First-principles data

- the reaction CHCHO* → C2H2* + O* on Co(0001): harmonic transition-state theory on rev-vdW-DF2 (remark: this method missed its lab check on barriers) lg(k_fwd/s⁻¹) at 200 °C 6.3, lg(k_fwd/s⁻¹) at 300 °C 7.5, lg(k_fwd/s⁻¹) at 400 °C 8.3, base-10 logarithm of the per-site reverse rate constant in s⁻¹ at 300 °C and unit coverages -1.7
- β-Si3N4(0001) with 6.0 NH2 and 6.0 NH per nm², N atom (in C9H24HfN3; bonded to 2 C and Hf; accepting an H bond from N; one of 3 alike) of the adsorbed product of the step N-H* + Hf(NEtMe)4 → N-Hf(NEtMe)3* + HNEtMe, coverage 0.67 per nm²: r2SCAN on r2SCAN+rVV10 geometries (remark: the product may have lower forms) N Bader charge (ground state) -1.30 e, Bader charge on N in the core-hole state, including the charge of the hole -1.20 e, gain in QTAIM electron population of the adsorbate due to the core hole (exaggerates the charge transfer) 0.16, range (max − min) of N 1s shifts over like atoms in the initial-state approximation 0.29 eV
- SiC (P63mc), B on C's site at the threading edge (a-type) dislocation, 4H polytype, Burgers vector 1/3⟨11-20⟩, line along [0001], glide plane (1-100), lowest core structure found, one defect per 10.1 Å of line: r2SCAN meta-GGA nearest-neighbor distance of B in bulk, q = -1 1.91 Å, Löwdin atomic charge on B in the bulk (q = -1) -1.15 e
- nitrogen incorporated in place of oxygen in the amorphous InGaZnO4 network, O site originally coordinated by two Ga at 1.85 and 1.86 Å and one Zn at 2.11 Å: HSE06 (relaxed in HSE06) (remark: a learned potential made the glass; not checked against measurements, and a related check on crystals missed; the RPA puts such levels lower in energy; one site in one model; includes a lasting rearrangement of the glass) transition level (+/−) below E_c 0.78 eV
- baddeleyite-type hafnium oxide, B interstitial (B_i), charge +1, atom: B with 2 O at 1.41 to 1.43 Å and 3 Hf at 2.45 to 2.67 Å, part of the defect: HSE06 ΔSCF on r2SCAN geometries (remark: such values missed their lab check, which had only other elements) B 1s binding energy minus that of boron substituting for hafnium in charge state -1 -1.40 eV
- the reaction Ti(N(CH3)2)2CpN* → Ti(N(CH3)2)CpN* + N(CH3)2* on N/Ti-terminated TiN(100): RPBE//rev-vdW-DF2 (remark: the saddle has no imaginary mode on a rigid slab; the barrier may be too low, as DFT didn't follow the whole path) activation energy (E_a) relative to the adsorbed reactant state 0.17 eV
- Ru(0001) (clean surface), (1-ethyl-1,4-cyclohexadiene)(ethylbenzene)ruthenium adsorbed, supercell area 1.01 nm², p_gas = 10 Pa: transition-state theory on rev-vdW-DF2//r2SCAN+rVV10 (remark: this method missed its lab check on desorption; crowded by its periodic images; the adsorbed molecule has a nearly broken bond) log10(θ) at adsorption-desorption equilibrium for the intact molecule, 250 °C, reactions ignored 0.0
- gaseous RhCl2(OH), name: dichloro(hydroxo)rhodium: binary-encounter-Bethe (BEB) theory on Hartree-Fock orbitals with an ωB97M-V threshold (remark: not checked against measurements; Hartree-Fock's electronic state may differ from DFT's; a ground state's spin is unsure) σ_max (total electron-impact ionization) 12.1 Å², electron energy at the peak of the ionisation cross section 81 eV